compound & symmetry & system & method & remark & formation energy [eV/atom] & lab value \\
\hline
orthorhombic OsSnTe & Pmn2₁, no. 31 & - & DFT (PBE) & - & 0.03 & - \\
rhombohedral ordered Si₀.₅Ge₀.₅ & R3̄m, no. 166 & - & AM05 & - & 0.02 & - \\
tetragonal Zr₂Nb₃C₂N₃ & I4mm, no. 107 & - & DFT (PBE) & - & -1.07 & - \\
rhombohedral Na₂F₃ & R3̄c, no. 167 & - & r2SCAN meta-GGA & - & -2.16 & - \\
MgNi4S6 & R-3 & - & TPSS & doubtful: it includes the strain energy of another functional's geometry & -0.40 & - \\
TiSnSe4 & P3m1 & - & DFT-LDA & - & -0.73 & - \\
orthorhombic Ca₂NiGe₃ & Pnnm, no. 58 & - & DFT (PBE) & - & -0.50 & - \\
tetragonal PbCaZr₂O₆ & P4/mmm, no. 123 & - & rev-vdW-DF2 & doubtful: it includes the strain energy of another functional's geometry & -3.01 & - \\
rhombohedral In₄P₂AsSb & R3m, no. 160 & - & MACE-MPA-0 (machine-learned potential) & - & -0.17 & - \\
Pd4GeSi3 & R3 & - & DFT (PBE) & - & -0.35 & - \\
trigonal SnSeTe & P3m1, no. 156 & - & rSCAN & doubtful: it includes the strain energy of another functional's geometry & -0.17 & - \\
Sc4HgPb & P-6m2 & - & SevenNet-0 (machine-learned potential) & - & -0.38 & - \\
monoclinic SnGeSiN₄ & Pm, no. 6 & - & PET-OMAD-S (machine-learned potential) & - & -0.36 & - \\
orthorhombic ScIrPd & Imma, no. 74 & - & rSCAN & doubtful: it includes the strain energy of another functional's geometry & -0.70 & - \\
hexagonal ordered Sc₀.₆₂₅Al₀.₃₇₅N & P6̄m2, no. 187 & ordered P6̄m2 structure with 75% unlike-atom pairs & DFT-LDA & doubtful: it includes the strain energy of another functional's geometry & -1.84 & - \\
orthorhombic ordered Hf₀.₅Ti₀.₅Si₂ & Amm2, no. 38 & - & PET-OMat-S (machine-learned potential) & - & -0.55 & - \\
MnP & P63/mmc & - & SevenNet-0 (machine-learned potential) & - & -0.50 & MnP (phase not stated): formation enthalpy -96.2 kJ/mol, or -0.499 eV/atom (298 K, relative to red phosphorus) \\
rhombohedral MnRu₃ & R3̄m, no. 166 & - & r2SCAN meta-GGA & not the ground state; doubtful: it includes the strain energy of another functional's geometry & 0.30 & - \\
rhombohedral InSb₃Te₆ & R3m, no. 160 & - & PBE+D3(BJ) & - & -0.16 & - \\
hexagonal Mg₂Sn₃O₈ & P6₃mc, no. 186 & - & DFT (PBE) & - & -1.95 & - \\
Ti3V2N5 & Immm & - & r2SCAN meta-GGA & - & -1.66 & - \\
HfTe2I2 & - & sheet & DFT (PBEsol) & - & -0.77 & - \\
Mo3ReS8 & Imm2 & - & revTPSS & doubtful: it includes the strain energy of another functional's geometry & -0.73 & - \\
AlBN₂ & - & two-dimensional (2D) nanosheet & PET-OMAD-S (machine-learned potential) & - & -0.85 & - \\
monoclinic BiTaBr₈ & P2/m, no. 10 & - & PBE+D3(BJ) & - & -0.98 & - \\
hexagonal BiSbSe₄ & P6̄m2, no. 187 & - & PBE+D3(BJ) & doubtful: it includes the strain energy of another functional's geometry & -0.01 & - \\
trigonal Mg₂V₂Nb₂O₉ & P3̄c1, no. 165 & - & PBE+U & - & -2.86 & - \\
orthorhombic EuZnS₂ & Pnma, no. 62 & - & PBE+U & - & -1.64 & - \\
cubic HgZnIn₄O₈ & F4̄3m, no. 216 & - & DFT (PBE) & - & -1.34 & - \\
monoclinic HfSnSe₄ & P2/m, no. 10 & - & optB88-vdW & - & -0.81 & - \\
tetragonal SrCaTi₂O₆ & P4/mmm, no. 123 & - & DFT (PBEsol) & - & -3.24 & - \\
Li3AgAuCl5 & Imm2 & - & r2SCAN+SOC & doubtful: it includes the strain energy of another functional's geometry & -1.32 & - \\